DFT results

tetragonal TiCuAl [#107], on the lattice of NiCuAl by r2SCAN -> density of states N(E) averaged over approximately EF ± 0.2 eV 0.639 states/eV per atom, average electron speed at the Fermi level 3.155 10⁵ m/s